compound & symmetry & system & method & remark & result & measured \\
\hline
Re4S3Se4Te & Cm & - & PBE+D3(BJ) & - & D(E) averaged from about 0.4 eV below to about 0.4 eV above EF 0.304 states/eV per atom & - \\
As2 B1 Ga1 & P3m1 & - & PBEsol & doubtful & D(E) averaged from about 0.2 eV below to about 0.2 eV above EF 0.049 states/eV per atom & - \\
HgZnCl4 & - & sheet, +3% uniaxial strain in its plane, at right angles to a shortest lattice vector & PBE+D3 & - & ionization potential 7.6 eV & - \\
O4 Si1 Sn1 & P3̄m1 & - & r2SCAN & - & electron effective mass m* 0.47 m_0 & - \\
Mo4S3Se5 & P3m1 & -0.8% biaxial strain in the (0001) plane & PBE0@PBE & - & computed Eg^dir 2.496 eV & - \\
C4 Nb3 Ta1 & Cmmm & (001) in-plane biaxial strain of +1% & PBE & - & lattice constant a 6.400 Å; unit-cell edge length b 9.056 Å; lattice parameter c 3.151 Å; ρ_calc 9.232 g/cm³; avg. NN distance rNN 2.243 Å; minimum first-shell distance around C 2.235 Å & - \\
C & R-3m & +1.6% biaxial strain in the (0001) plane & HSE06 & - & computed band gap 0.0 eV & unstrained C (diamond, Fd-3m): band gap = 5.5 eV (bulk) \\
Ag2 Cs1 F6 Rb1 & I422 & - & LDA & doubtful & D(E) averaged from about 0.4 eV below to about 0.4 eV above EF 0.254 states/eV per atom & - \\
Ge2 Ir1 Ni1 & Pmc2₁ & - & LDA & - & ρ_calc 11.79 g/cm³; avg. NN distance rNN 2.364 Å; lattice constant a 3.490 Å; unit-cell edge length b 5.924 Å; lattice parameter c 5.400 Å; avg. NN distance at the Ir site (10 neighbors) 2.632 Å & - \\
In1 K1 O6 Ti2 & P4/mmm & at a pressure of 5 GPa & r2SCAN & - & cell volume per atom 11 Å³/atom & - \\
manganese metavanadate (MnV₂O₆) & C2/c & - & r2SCAN & - & net spin moment 0.6 μB per atom & - \\
NaFeW2O8 & P2/c & - & PBE+U & - & cell volume per atom 12 Å³/atom & - \\
C7 Ge1 Pb7 Sn1 & P3m1 & - & r2SCAN & doubtful: it includes the strain energy of another functional's geometry & formation energy 1.2 eV/atom & - \\
BiSbSTe2 & R3m & - & PBE0@PBE & - & computed Eg^dir 1.135 eV & - \\
Hf2 La1 O7 Y1 & Imma & (100) in-plane biaxial strain of +1% & r2SCAN & - & directionally averaged hole effective mass (harmonic mean) 0.759 m_0 & - \\
Al4HfZrC5 & R3m & - & PBE & - & D(E) averaged from about 0.4 eV below to about 0.4 eV above EF 0.155 states/eV per atom & - \\
Ge1 Hf1 & Fm3̄m & - & PBE & without LO-TO splitting & highest optical phonon frequency at Γ 217 cm-1 & - \\
B1 In2 Sb3 & Imm2 & -2.4% uniaxial deformation along [001] & PBE & - & computed band gap 0.0 eV & - \\
Sb2B3N5 & R3m & -2% uniaxial strain along [0001] & SevenNet-l3i5 (machine-learned potential) & - & cell volume per atom 10 Å³/atom & - \\
N7 Sc4 Y3 & C2/m & - & r2SCAN & - & ρ_calc 5.035 g/cm³; avg. NN distance rNN 2.266 Å; lattice constant a 10.97 Å; unit-cell edge length b 3.316 Å; lattice parameter c 9.922 Å; interaxial angle β in the conventional cell 95.44 deg & - \\
marshite (copper(I) iodide) & - & (111) in-plane biaxial strain of -2% & rSCAN & - & electron effective mass m* 0.18 m_0 & unstrained CuI (F-43m): electron mass = 0.33 m_e (from emission band temperature shift, exciton-electron collision emission) \\
Ga3PAsSb & Imm2 & - & PET-MAD-S 1.6+D3(BJ) (machine-learned potential) & - & Debye temperature from elastic constants 322.4 K & - \\
LiSe2NbO7 & Cmcm & - & PBE+D3(BJ) & - & frequency of the lowest Γ-point optical mode (negative values denote imaginary frequencies) -126.8 cm-1; average ε∞ 4.611; zero-frequency electronic refractive index (directional average) 2.147 & - \\
magnesium phosphide (Mg₃P₂) & P3̄m1 & - & PBEsol & - & εs 21 & - \\